Simulation summary

MgAu2F8 (P21/c), interstitial F, in the growth that favours it most
functional: r2SCAN with HSE06 band edges
energy of formation for net charge 0 with the electron chemical potential at the VBM: 1.82 eV
energy of formation for net charge -1 with the electron chemical potential at the VBM: 4.29 eV

TbKS$_2$ (R$\bar{3}$m), substitutional Ba impurity at the K site (Ba$_{K}$), at the allowed chemical potentials that minimize its formation energy
functional: r2SCAN+rVV10 with HSE06 band edges
energy of formation for net charge +1 with the electron chemical potential at the VBM: -2.60 eV
energy of formation for net charge 0 with the electron chemical potential at the VBM: 0.54 eV

CuLaTeS (P2$_1$/c), antisite La on the Cu sublattice (La$_{Cu}$), at the allowed chemical potentials that minimize its formation energy
functional: r2SCAN with HSE06 band edges
remark: further charges may be stable
energy of formation for net charge +2 with the electron chemical potential at the VBM: 2.10 eV
energy of formation for net charge +1 with the electron chemical potential at the VBM: 3.12 eV
energy of formation for net charge 0 with the electron chemical potential at the VBM: 4.17 eV

Cu4CdZnSn2S8 (P-42m), Mg on Cu's site, in the growth that favours it most
functional: r2SCAN with HSE06 band edges
energy of formation for net charge +1 with the electron chemical potential at the VBM: -0.15 eV
energy of formation for net charge 0 with the electron chemical potential at the VBM: 0.97 eV
energy of formation for net charge -1 with the electron chemical potential at the VBM: 2.67 eV